Simulation summary

formula	space group	system	theory	remark	result
InGaZnO4 (amorphous, low density, 5.53 g/cm³)	-	O atom (neighbours Ga at 1.88 Å (which has 4 O), Zn at 2.02 Å (4 O), Zn at 2.18 Å (6 O), In at 2.23 Å (5 O); 3.04 Å from the defect) at an O vacancy (charge +1; the missing O was bonded to 2 In and 1 Ga; nearest metals In at 2.0 Å, Ga at 2.0 Å, In at 2.7 Å, Ga at 2.9 Å and Zn at 3.3 Å)	HSE06 on r2SCAN geometries	not checked against measurements; a learned potential made the glass; this form is never the stable one in HSE06	A_iso(¹⁷O) -36.6 MHz; smallest-magnitude ¹⁷O A-tensor principal component -19.7 MHz; intermediate-magnitude principal value of the ¹⁷O hyperfine tensor -20.0 MHz; largest-magnitude ¹⁷O A-tensor principal component -70.2 MHz
two-atom system of uncharged Ne and Ga in free space	-	head-on impact, CM-frame energies, lowest electronic state obtained	scalar-relativistic CCSD(T)	not checked against measurements; less sure, as one determinant describes the pair poorly	minimum internuclear distance at a collision energy of 300 eV 0.634 Å
methylated amorphous SiO2 (a model of SiOCH), with 2.8 Si-CH3 and 1.4 OH per nm²	-	reaction O-H* + CoCp(CO)2 → O-Co(CO)2* + CpH (CoCp(CO)2 = dicarbonyl(cyclopentadienyl)cobalt), 1.45 nm² cell	rev-vdW-DF2//r2SCAN+rVV10	not checked against measurements; one patch of a glass that a learned potential made; the slab may have a lower form	energy of the adsorbed products relative to the separated reactants 0.80 eV
c-In2O3	-	copper interstitial defect, q = +1, defect density 1×10²⁰ cm⁻³, without phonon-carrier scattering	r2SCAN + T-matrix and Boltzmann transport	this method missed its lab check on dopants that give free carriers; the defect's scattering is probably a little low; rough, as an atom is too loosely held to be harmonic	LTC at 300 K with a 20 nm boundary MFP 3.15 W m⁻¹ K⁻¹; LTC at 300 K with a 100 nm boundary MFP 4.35 W m⁻¹ K⁻¹; LTC at 300 K with a 1000 nm boundary MFP 5.91 W m⁻¹ K⁻¹
amorphous In-Zn oxide (In:Zn = 5:1)	-	Zn atom (bonded to 4 O at 1.88 to 2.38 Å), defect-free, quenched sample 1	LAK on r2SCAN geometries	such values missed their lab check; a learned potential made the glass	⁶⁷Zn quadrupole coupling constant (C_Q) 41.0 MHz
bare Ru(0001) surface	-	H2 adsorbed on a full inhibitor layer of aniline (bound by aniline → C6H6N* + ½ H2; 1.9 per nm²), 1.57 nm² supercell	r2SCAN+rVV10	-	minimum interatomic distance between H of the adsorbed molecule and Ru of the substrate surface 1.74 Å; relative lengthening of the adsorbate's most stretched H-H bond on adsorption 19 %; Q_Bader(adsorbate) -0.03 e
bare W(110) surface	-	MoO2Cl2 adsorbed on a full inhibitor layer of (dimethylamino)trimethylsilane (bound by SiMe3(NMe2) → SiC5H14N* + ½ H2; 2.0 per nm²), less one molecule per cell,, A = 1.48 nm², P = 10 Pa	transition-state theory on rev-vdW-DF2//r2SCAN+rVV10	not checked against measurements; the adsorbed precursor has a lower state, perhaps behind a barrier; with estimated vibrations	log₁₀ of the equilibrium fractional surface coverage of the undissociated molecule at 400 °C, reactions excluded 0.0
ruthenium silicide (RuSi)	Pm-3m	O atoms randomly occupying interstitial sites, concentration of 6.1 per 100 host sites, no thermal vibrations, isotropic average	LDA + Kubo-Greenwood on PBEsol geometries	not checked against measurements	residual electrical resistivity 151 μΩ-cm; specific residual resistivity of the defects ρ_0/c 25 μΩ cm per % of sites
4H-SiC	-	iron interstitial defect, spin magnetic moments of 3 and 2 μB in charge states +1 and 0, respectively, metastable in charge state 0	DFT (r2SCAN)	such values missed their lab check	relaxation energy in charge state +1, from the equilibrium geometry of charge state 0 0.51 eV; Huang–Rhys factor on the q = +1 potential energy surface, starting from the q = 0 structure 12; effective phonon energy at charge +1, +1/0 configuration coordinate 36 meV; relaxation energy in charge state 0, from the equilibrium geometry of charge state +1 0.35 eV; Huang–Rhys factor on the q = 0 potential energy surface, starting from the q = +1 structure 9.1; effective phonon energy at charge 0, +1/0 configuration coordinate 31 meV
the reaction (CH3)3CNH2* → CH3C(CH2)(CH3)NH2* + H* on Rh(111)	-	-	r2SCAN+rVV10//rev-vdW-DF2	the same calculation in rev-vdW-DF2 missed its lab check; the slab's lower magnetic state isn't used	energy barrier for the surface reaction from the adsorbed initial state 0.60 eV; transition-state energy relative to the gas-phase reactant -1.06 eV
the reaction SiHI2* → SiI2* + H* on Si-terminated TaSi2(10-12)	-	-	optB88-vdW//rev-vdW-DF2	not checked against measurements	reaction energy with each species adsorbed separately -0.05 eV
SiH3 adsorbed on fluorinated α-Al2O3(0001), with 15.3 bridging F per nm²	-	coverage 0.73 per nm², intact	rev-vdW-DF2//r2SCAN+rVV10	not checked against measurements	adsorption energy E_ads (negative = exothermic) -0.15 eV
rutile (TiO2)	-	aluminum dopant on a titanium site, spin-1/2 center with charge 0 and roughly C1 symmetry	hybrid DFT (HSE06)	-	sum of Al atomic spin populations -0.01 electrons; sum of O atomic spin populations 1.05 electrons; sum of Ti atomic spin populations -0.05 electrons
reaction Rh(CH2CHCH2)3(g) + 3 AlH(CH3)2(g) → RhAl(s) + 2 Al(CH3)3(g) + 3 CH3CHCH2(g)	-	-	r2SCAN+rVV10//rev-vdW-DF2	this method missed its lab check, putting depositions too far uphill	ΔE_elec of reaction -5.81 eV; Δ_rG at 200 °C, p_i = 1 bar for every gas -6.34 eV; Δ_rG at 300 °C, p_i = 1 bar for every gas -6.51 eV; Δ_rG at 400 °C, p_i = 1 bar for every gas -6.66 eV
bare CoSi2(111), ending in a Si-Co-Si trilayer	-	surface Si atom (bonded to 3 Co and 3 Si, and to C of the adsorbate; level with the adsorbate-free surface's top heavy atom) beside reacted AlMe2(OiPr) (split into C4H10AlO (on Co and Si) and CH3 (on Si)), coverage 0.91 per nm²	r2SCAN on r2SCAN+rVV10 geometries	other products may be lower	ground-state Bader charge of Si 1.06 e; atoms-in-molecules (AIM) charge on Si with the core vacancy present and its charge counted 0.02 e
monoclinic HfO2	P21/c	Mn on Hf's site, charge -1, spin 2, about C1 symmetry, nucleus: Hf with 7 O at 2.04 to 2.27 Å, 3.3 Å from the atom with the most spin	r2SCAN on HSE06 geometries	hardly checked against measurements for such a metal; the isotropic part lacks core polarization	¹⁷⁷Hf Fermi contact hyperfine interaction 2.57 MHz; dipolar ¹⁷⁷Hf hyperfine coupling constant T (A∥ = a_iso + 2T) 0.20 MHz
gaseous RhI(CO)2⁻	-	doublet, anion of: dicarbonyliodorhodium	ωB97X-D3(BJ)	-	Rh–I distance 2.664 Å; Rh–C distance (center to ligand) 1.850 Å; C–Rh–C valence angle 94 °; minimum bond angle θ(C–Rh–I) 127 °; θ_max(C–Rh–I) 139 °
Si	-	zirconium interstitial defect, charge +2, spin 1, about C3v symmetry, nucleus: Si with 4 Si at 2.34 to 2.46 Å and 1 Zr at 2.85 Å, 2.85 Å from the atom with the most spin, mean of 3 alike	hybrid DFT (HSE06)	-	spin density integrated over the atom's Voronoi cell 0.123 electrons; s-projected spin magnetization within the atom's PAW sphere 0.002 electrons; N_p↑ − N_p↓ in the atom's PAW sphere 0.040 electrons
dissociation of adsorbed SiCl2F2 into adsorbed SiClF2 and Cl on the Co/Si-terminated CoSi(100) surface	-	-	harmonic transition-state theory on rev-vdW-DF2	this method missed its lab check on barriers; DFT didn't follow the whole path	log10(k_rev/s⁻¹) at 300 °C, per site at unit coverages -0.2; log10 of the probability of reaction per surface impingement from the gas at 300 °C -2.8
gas-phase electron-impact dissociative ionization RuBr2(CO)4 + e⁻ → Br⁺ + RuBr(CO)4 + 2e⁻	-	-	B2GP-PLYP-D3(BJ)//ωB97X-D3(BJ)	not checked against measurements	0 K thermochemical limit for the reaction 14.33 eV
titanium nitride (TiN)	Fm-3m	(5 -1 1) free surface, unreconstructed stepped surface with (100) terraces, edge termination favoured by PBEsol at midpoint chemical potentials, minimum coordination number 3 (on N), N-enriched by 0.5 atoms per period vs. bulk and terraces	LDA on rescaled PBEsol geometries	not checked against measurements	surface energy per unit area (chemical potentials midway between the pure elements' limits) 2.5 J/m2
non-crystalline In–Ga–Zn oxide with [In]:[Ga]:[Zn] = 2:2:1	-	O atom (neighbours Zn at 1.99 Å (which has 4 O), In at 2.12 Å (5 O), In at 2.21 Å (5 O), In at 2.25 Å (6 O)), defect-free, melt-quenched sample 5	HSE06 ΔSCF on r2SCAN geometries	not checked against measurements; a learned potential made the glass	O 1s core-level binding energy shift relative to the O average in the defect-free film 0.00 eV
amorphous In-Ga-Zn oxide (In:Ga:Zn = 2:3:1)	-	O atom (bonded to 1 In and 2 Ga; to 1 In, 2 Ga and 1 Zn without the defect; 3.84 Å from the defect) at interstitial H (charge -1; as a hydroxyl; nearest metals Ga at 2.5 Å, In at 2.5 Å, Ga at 2.6 Å, Ga at 3.0 Å and Ga at 3.0 Å)	DFT (r2SCAN)	not checked against measurements; a learned potential made the glass; it may ionize in a larger cell; metals trap two of the electrons, and in HSE06 such forms are almost never as stable as charge +1; without the cell's charged background, about 0.2 eV higher per unit of positive charge; with the core hole its sign may differ	initial-state contribution to the O 1s binding energy shift from the average over O atoms in the defect-free film 0.01 eV; O 1s binding energy shift in the initial-state approximation, relative to the same atom without the defect -0.06 eV
bare Si0.5Ge0.5(100), with buckled dimers (p(2×2))	-	reaction SiH3Cl → SiH3* + Cl*, 1.22 nm² cell	optB88-vdW//r2SCAN+rVV10	not checked against measurements; one random arrangement of the alloy	energy of the adsorbed products relative to the separated reactants -1.48 eV
aluminum nitride (AlN)	-	tantalum dopant on an aluminum site, charge +2, atom: N with 1 Ta at 1.94 Å and 3 Al at 1.94 to 1.96 Å, 1.9 Å from the defect	HSE06 ΔSCF on r2SCAN geometries	such values missed their lab check	ΔBE(N 1s) vs. defect-free bulk 1.78 eV
gaseous SeCl(OEt)⁻	-	doublet, anion of: chloro(ethoxo)selenium	ωB97X-D3(BJ)	-	net Hirshfeld charge on the Se atom -0.06 e; net Hirshfeld charge on the Cl atom -0.62 e; ethoxide ligand charge (Hirshfeld) -0.32 e; Hirshfeld spin population on the Se atom 0.75; Hirshfeld spin population on the Cl atom 0.09; Hirshfeld spin population of the ethoxide ligand 0.16
a free-standing (100) film of 4 cation layers cut from tetragonal (P42/nmc) ZrO2	-	indexed on a 3.6 × 3.6 × 5.2 Å cell, bare	r2SCAN+rVV10	not checked against measurements; the film left that phase as it relaxed, and what it became depends on the search; the k-mesh can miss a band edge	IP (average of both sides) 6.13 eV; EA (average of both surfaces) 2.14 eV; calculated band gap (counting any surface states) 4.0 eV
interstitial N at the (211) twin boundary in θ-CuAl2	-	1 solute atom per 0.74 nm²	DFT (r2SCAN)	not checked against measurements	Rice-Wang strengthening energy per solute atom (positive = strengthening, negative = embrittling), solute in its most stable site on either fracture surface 0.31 eV; W_sep(segregated) − W_sep(clean), solute at the lowest-energy site on either fracture surface 0.07 J/m2; segregation energy at the free surface for the solute in its preferred site on either fracture surface, zero at an interstitial site in bulk CuAl2 (negative = segregates) 0.09 eV
decomposition of SiClF* into SiF* and Cl* over Ni/Si-terminated NiSi(010) (lattice constants ordered b < a < c)	-	-	harmonic transition-state theory on RPBE//rev-vdW-DF2	the surface itself rearranges	log10(k_1/s⁻¹), forward step, T = 200 °C 8.2; log10(k_1/s⁻¹), forward step, T = 300 °C 9.0; log10(k_1/s⁻¹), forward step, T = 400 °C 9.5; log10(k_rev/s⁻¹) at 300 °C, per site at unit coverages 5.4
SiCl4(a) → SiCl3(a) + Cl(a) on Si-terminated t-MoSi2(112) predosed to a coverage of 12.1 O atoms/nm²	-	surface cell area 1.24 nm²	harmonic transition-state theory on optB88-vdW//rev-vdW-DF2	the same calculation in rev-vdW-DF2 missed its lab check on clean surfaces' barriers; the layer has a lower arrangement that the search missed; the surface itself rearranges; may include a further rebuilding of the surface	log10(reaction probability per collision from the gas) at 300 °C, site blocking by the layer ignored -8.7
bare Mo(110) surface	-	reaction C6H13* + H2 → C6H14 + H* at a full inhibitor layer of hexanethiol (bound by HexSH → C6H13* + S* + ½ H2; 2.6 per nm²), A = 1.54 nm², P = 10 Pa	transition-state theory on r2SCAN+rVV10	this method missed its lab check on layers' densities and losses	Arrhenius activation energy at 250 °C, relative to the adsorbed state 0.13 eV; log10 of the prefactor of the reaction from the adsorbed state in s⁻¹ at 250 °C 10.1; lg(k/s⁻¹) for the reaction starting from the adsorbed state, 250 °C 8.8; log10(k_rev/s⁻¹) at 250 °C 4.1; −k_B d ln k_des/d(1/T) of the gaseous product at 250 °C 0.58 eV; log₁₀ of the Arrhenius prefactor for desorption of the gaseous reaction product, in s⁻¹, at 250 °C 16.3
C54 TiSi2	Fddd	yttrium dopant on a titanium site	RPBE	not checked against measurements	P_min, lowest principal value of the elastic dipole tensor P_ij (P > 0 for expansion) 11.1 eV; intermediate principal elastic dipole component (sign convention: positive = expansive) 13.4 eV; largest eigenvalue of the defect force-dipole tensor (positive when the defect expands the lattice) 16.8 eV